alpha-GeTe, gold-on-germanium substitution, with the pure elements as reservoirs; HSE06 (remark: not checked against measurements); defect formation energy with E_F halfway between the VBM and CBM: -0.11 eV; stable charge state q at midgap E_F: -1 e; formation energy E_f of the defect with charge -1 for a Fermi level at the top of the valence band: 0.26 eV
P_Ta in TaSi₂(101̄2) (Si-terminated, site depth 3.3 Å), P relaxes off the site; BEEF-vdW on rescaled rev-vdW-DF2 geometries (remark: the same calculation in rev-vdW-DF2 missed its lab check on pure metals; metastable, as a structure with a displaced host atom lies lower; reference state: metastable, as a structure with a displaced host atom lies lower); E_segr from a like site at 4.2 Å depth to this site (negative if exothermic): -0.52 eV
gas-phase reaction [Al(NHMe)3]2 → 2 Al(NHMe)3; CCSD(T)//PBE0-D3(BJ) (remark: not checked against measurements); enthalpy of dissociation at 298 K: 220.9 kJ mol⁻¹
non-crystalline In-Zn oxide of metal composition In:Zn = 1:3, 10 O atoms (those within 4 Å of the defect) at interstitial H (charge -1; as H on metal; nearest metals Zn at 1.6 Å, Zn at 1.8 Å, Zn at 1.8 Å, Zn at 2.5 Å and Zn at 3.3 Å); r²SCAN (remark: not checked against measurements; a learned potential made the glass; usually not the lowest form at this charge; without the cell's charged background, about 0.2 eV higher per unit of positive charge); average O 1s XPS binding-energy shift (initial-state approximation, referenced to the same atoms without the defect): -0.20 eV
bcc Mo(110) with 8.0 N atoms per nm², deposited at random and annealed, mean of 2 samples, 112 Å² surface cell; r²SCAN; mean length of the Mo–N bonds joining the added atoms to the substrate: 2.02 angstrom
trimethylsilylated α-cristobalite SiO₂(101) (2.4 OSiMe3/nm², 2.4 OH/nm²), C atom (in C4H8O; bonded to 3 H and C) of reacted butanal (turned into C5H11O (with CH3 from the slab, on Si)), coverage 0.61 per nm²; r2SCAN ΔSCF on r2SCAN+rVV10 geometries (remark: its lab check passed, but had no case like this; one of several forms of this termination; other products may be lower); carbon 1s ionisation energy referred to the adsorbate-free surface's vacuum level after calibration against a single measured line: 289.85 eV
TiO₂:Al (rutile, 2 Al_Ti + 1 V_O in 16 f.u.), lowest arrangement found, (100) film at 0% biaxial strain, space group Fmm2; r2SCAN+rVV10 (remark: not checked against measurements; functionals give different space groups); mean aluminum–ligand distance: 1.901 angstrom; shortest nearest-neighbour bond length at Al sites: 1.865 angstrom; effective coordination number of Al: 5.9; maximum atomic displacement of Al relative to its ideal position: 0.07 angstrom; mean titanium–ligand distance: 1.936 angstrom; shortest nearest-neighbour bond length at Ti sites: 1.752 angstrom
oxidative addition RhCl(CO)₂(g) + CH₄(g) → RhH(CH₃)Cl(CO)₂(g); transition-state theory with Eckart tunneling on ωB97M-V//ωB97X-D3(BJ) (remark: this method missed its lab check on rates; may be far slower at low pressure); log₁₀ reaction probability per collision (100 °C, high-pressure limit): -12.7; log₁₀ reaction probability per collision (200 °C, high-pressure limit): -10.8; log₁₀ reaction probability per collision (300 °C, high-pressure limit): -9.6; log₁₀ reaction probability per collision (400 °C, high-pressure limit): -8.6